DFT results

| crystal | system | theory | remark | Ru 3d5/2 chemical shift referenced to the substrate's own Ru 3d5/2 line [eV] |
|---|---|---|---|---|
| clean RuAl(110) surface | surface Ru atom (bonded to 6 Al and 4 Ru, and to O and C of the adsorbate; 0.1 Å above the adsorbate-free surface's top heavy atom; one of 2 alike) beside reacted Mo(CO)6 (split into C5MoO5 (on Al and Ru) and CO (on Al and Ru)), coverage 1.00 × 10¹⁴ cm⁻² | PBEsol ΔSCF on r2SCAN+rVV10 geometries | its lab check passed, but had no case like this; other products may be lower | 0.22 |